Simulation summary

Task: estimate the DFT-r2SCAN result for a Sc(C) center in 3C-SiC (relaxed off-site Sc, interstitial–vacancy-like configuration, defect charge +3).
Answer: distance from Sc to Si (the 2 nearest Si among the neighbors of Sc and of its starting site) 2.30 Å, distance from Sc to C (the 4 nearest C among the neighbors of Sc and of its starting site) 2.48 Å and distance from Sc to Si (the 3rd to 4th nearest Si among the neighbors of Sc and of its starting site) 2.76 Å